DFT results

Compound & System & Theory & Closest Nb···Nb contact within the cluster [angstrom] & Distance to the nearest surface Ta atom [angstrom] & Bader net charge on the supported cluster (positive = electron-deficient) [e] & Σm_Hirshfeld over the cluster atoms (spin only) [μB] & E_adh, frozen free-cluster reference (positive = bound) [eV] \\
\hline
5-atom Nb nucleus on a Ta(110) substrate & lowest-energy structure lying parallel to the surface & r2SCAN+rVV10 & 2.64 & 2.59 & -0.35 & 0.0 & 20.32 \\